DFT results

Formula  Symmetry  Method  Remark  Energy of mixing from YNbO4 and LuNbO4 in the I41/a structure [meV/atom]
YLuNb2O8  No. 82  HSE06  doubtful: the cell and its end members may not have kept one structure  0.548